DFT results

monoclinic gallia, $\mathrm{C_{O}}$, threefold-coordinated O site with two tetrahedral Ga neighbors, neutral charge state, C relaxed off-center | r²SCAN | off-center displacement of C: 0.58 angstrom
diamond-cubic germanium (Fd-3m, no. 227), $\mathrm{C_{Ge}}$, charge-neutral | r²SCAN | off-center displacement of C: 0.01 angstrom
argutite (germanium oxide), $\mathrm{C_{O}}$, charge-neutral | r²SCAN | off-center displacement of C: 0.04 angstrom
wurtzite ZnO (P63mc), C on Zn's site, charge +2, C relaxed off the site | r²SCAN | off-center displacement of C: 0.64 angstrom